[rev-vdW-DF2//r2SCAN+rVV10] bare TiN(100) slab, RuO4 adsorbed on a full inhibitor layer of ethanol (bound by EtOH → C2H5O* + ½ H2; 6.7 per nm²), simulation cell cross-section 1.78 nm² (remark: not checked against measurements; its electronic state is in doubt; the adsorbed precursor is ionized, so this holds only at about one per cell): adsorption energy for molecular (undissociated) adsorption, negative if favorable = -0.93 eV
[optB88-vdW//rev-vdW-DF2] CH3CHC adsorbed on Si-terminated HfSi(210) (axes b < c < a) (remark: the same calculation in rev-vdW-DF2 missed its lab check): E_f (vs. CH4(g), H2(g)) = 2.47 eV
[rev-vdW-DF2] the reaction CH3C(C)C* → CH3CC* + C* on Rh(111) (remark: this method missed its lab check): Ea from the adsorbed reactant = 1.07 eV
[DD-r2SCAN] Hf1 O4 Si1 [I4_1/amd], substitutional Al impurity at the Si site, M_tot = 2 μ_B at q = +1, M_tot = 1 μ_B at q = 0 (remark: the same atoms are lower as another defect; from an extrapolated curve; such values missed their lab check): relaxation energy in charge state +1, from the equilibrium geometry of charge state 0 = 1.25 eV, Huang-Rhys parameter for charge state +1, from the relaxed geometry of charge state 0 = 36
[r2SCAN-D4//ωB97X-D3(BJ)] gas-phase dissociative ionization e⁻ + GeMe(OH)3 → Ge(OH)3⁺ + CH3 + 2 e⁻ (remark: not checked against measurements): minimum energy thermochemically required for the reaction at 0 K = 10.96 eV
[r2SCAN-D4//ωB97X-D3(BJ)] gas-phase dissociative electron attachment e⁻ + RuCp(dmpd) → Ru(dmpd)⁻ + Cp, dmpd: 2,4-dimethylpentadienyl (remark: not checked against measurements): minimum energy thermochemically required for the reaction at 0 K = 4.49 eV
[PBE0-D3(BJ)//ωB97X-D3(BJ)] gas-phase dissociative electron attachment e⁻ + n-C3F7OCF=CF2 → n-C3F7 + CF2CFO⁻, parent molecule: perfluoro(propyl vinyl ether) (remark: not checked against measurements): minimum energy thermochemically required for the reaction at 0 K = 0.00 eV
[r2SCAN+rVV10//rev-vdW-DF2] MoCl5* dissociation to MoCl4* + Cl* on C2H5/Mo(110) with 3.6 C2H5 species/nm², cell cross-section 1.12 nm^2 (remark: the same calculation in rev-vdW-DF2 missed its lab check on clean surfaces' barriers; the clean surface's value is doubtful; only an estimate, as no saddle converged; further bonds break past the saddle): TS energy shift, covered minus clean surface, gas-referenced = 0.79 eV
[TASK] ScCu2 intermetallic [I4/mmm] (remark: not checked against measurements): Fermi surface area (both spin channels included) = 21.3 Å⁻², vF (Fermi-surface average) = 6.78 ×10⁵ m/s, g(EF), electronic density of states per atom at the Fermi level = 0.326 states/(eV atom)
[harmonic transition-state theory on r2SCAN+rVV10//rev-vdW-DF2] loss of one H atom from adsorbed CH3C(C)CH to the Ru(10-15) surface, leaving CH3C(C)C* and H* (remark: the same calculation in rev-vdW-DF2 missed its lab check on barriers): base-10 logarithm of the forward reaction rate constant in s⁻¹ at 200 °C = 0.4, base-10 logarithm of the forward reaction rate constant in s⁻¹ at 300 °C = 2.7, base-10 logarithm of the forward reaction rate constant in s⁻¹ at 400 °C = 4.3, common logarithm of the rate constant of the back reaction in s⁻¹ per site, at 300 °C and unit coverages = 3.7
[ωB97X-D3(BJ)] gaseous ZnEt(SiMe3)⁻, doublet, anion of: ethyl(trimethylsilyl)zinc (remark: the ion is at best metastable): zero point energy (ZPE) = 4.739 eV
[rev-vdW-DF2] an adlayer of atomic C on Si-terminated NbSi2(10-12), 1.53 nm² cell (remark: not checked against measurements; the surface itself rearranges; at best metastable in rev-vdW-DF2): E_f per adsorbate at 5.9 nm⁻² (average, referenced to CH4(g) and H2(g)) = 2.11 eV, E_f per adsorbate at 8.5 nm⁻² (average, referenced to CH4(g) and H2(g)) = 2.16 eV
[r2SCAN on r2SCAN+rVV10 geometries] α-cristobalite SiO2(101) with OSiMe3 and OH coverages of 2.4 and 2.4 nm⁻², surface O atom (bonded to H and Si, and to Al of the adsorbate; 3.4 Å below the adsorbate-free surface's top heavy atom) beside intact adsorbed AlEt3, surface coverage 0.61 nm⁻² (remark: one of several forms of this termination): Q_Bader of O (ground state) = -1.53 e, final-state Bader charge of O, including the core-hole charge = -1.06 e
[ωB97M-V without VV10//ωB97X-D3(BJ)] gaseous Bi(OtBu)3, name: tris(tert-butoxo)bismuth: electric dipole moment = 2.68 D
[r2SCAN + Landauer transport] Σ19 (331)[1-10] symmetric tilt grain boundary in fluorite NiSi2 (remark: this method missed its lab check on pure metals' clean boundaries): area-specific resistance = 1.99 fΩ m², mean probability of electron backscattering at the interface = 52.5 %, Landauer conductance per unit area = 0.2633 ×10¹⁵ S/m²
[r2SCAN] H_i in a-Ga-Zn-O (Ga:Zn = 1:5), site-averaged, O coordinated to 4 Zn (remark: a learned potential made the glass; not checked against measurements): energy relative to the mean O site, charge state +1 = -0.04 eV